Computed values

| crystal | system | theory | remark | lg(r_net / s⁻¹) per site, competing pathways excluded, T = 250 °C | lg(r_net / s⁻¹) per site, competing pathways excluded, T = 400 °C | lg(r_net / s⁻¹) per site, competing pathways excluded, T = 550 °C |
|---|---|---|---|---|---|---|
| amorphous SiO2 with 4.1 OH per nm² | reaction [C2H5O]* + MoCl5 → Cl* + [C2H5O]MoCl4 at a full inhibitor layer of ethanol (bound by EtOH + OH* → C2H5O* + H2O; 3.4 per nm²), less one molecule per cell,, 1.45 nm² cell, gas at 10 Pa | transition-state theory on HSE06-D3(BJ)//r2SCAN+rVV10 | not checked against measurements; one patch of a glass that a learned potential made; the slab has a lower form; with estimated vibrations | -4.1 | -3.3 | -2.8 |